DFT results

At the r2SCAN on r2SCAN+rVV10 geometries level, a surface Cu atom (bonded to 9 Cu, and to Si of the adsorbate; level with the adsorbate-free surface's top heavy atom) beside intact adsorbed SiCl3 on pristine copper (111) substrate (adsorption density 1.14 nm⁻²) shows a ground-state Bader charge of Cu of -0.18 e and a Q<sub>Bader</sub> of Cu (final state, incl. core-hole charge) of 0.36 e.